First-principles data

Si(100)-(2×1)-H phase with all dimers doubly occupied as H–Si–Si–H, those unreacted Si-H bonds that were held in place (7 per cell) around the step Si-H* + HfCl4 → Si-Cl* + HfHCl3, cell covering 1.2 square nanometres | finite-field PBEsol (remark: not checked against measurements; the product may have lower forms; each bond is taken as a local mode) | total infrared stretching intensity after the reaction step, polarised perpendicular to the surface: 73 km/mol
SiO2(101) (α-cristobalite, 4.9 single silanols/nm²), those unreacted O-H bonds that were held in place (1 per cell) around the step O-H* + HfCp2Cl2 → O-Hf(C5H5)2Cl* + HCl, cell covering 1.6 square nanometres | finite-field PBEsol (remark: not checked against measurements; each bond is taken as a local mode) | total stretching-mode intensity IIR before the reaction step (surface-normal field): 2 km/mol
amorphous InGaZnO4 surface model (OH coverage = 6.9 nm⁻²), those unreacted O-H bonds that were held in place (4 per cell) around the step O-H* + O-ZnEt* → (O)2Zn* + C2H6 (earlier: ZnEt2 binds at O-H and loses Et as C2H6), cell covering 1.2 square nanometres | finite-field PBEsol (remark: not checked against measurements; one small patch, and a learned potential made the glass; the product may have lower forms; each bond is taken as a local mode) | total infrared stretching intensity after the reaction step, polarised perpendicular to the surface: 44 km/mol
(10-10) face of AlN whose topmost Al atoms each carry one OH and whose topmost N atoms each carry one H, those unreacted N-H bonds that were held in place (6 per cell) around the step O-H* + Hf(NMe2)4 → O-Hf(NMe2)3* + HNMe2, cell covering 0.9 square nanometres | finite-field PBEsol (remark: not checked against measurements; each bond is taken as a local mode) | total stretching-mode intensity IIR before the reaction step (surface-normal field): 123 km/mol
NH2/NH-terminated β-Si3N4(10-10) (4.5 NH2 nm⁻², 4.5 NH nm⁻²), those unreacted N-H bonds that were held in place (8 per cell) around the step N-H* + Hf(NMe2)4 → N-Hf(NMe2)3* + HNMe2, cell covering 1.3 square nanometres | finite-field PBEsol (remark: not checked against measurements; the product may have lower forms; each bond is taken as a local mode) | total infrared stretching intensity after the reaction step, polarised perpendicular to the surface: 21 km/mol
hydroxylated wurtzite ZnO(0001), with 5.6 bridging OH per nm², those unreacted O-H bonds that were held in place (3 per cell) around the step O-H* + MoO2Cl2 → O-MoO2Cl* + HCl, 1.1 nm² cell | finite-field PBEsol (remark: not checked against measurements; the slab has an unscreened polarization field; each bond is taken as a local mode) | total stretching-mode intensity IIR before the reaction step (surface-normal field): 5 km/mol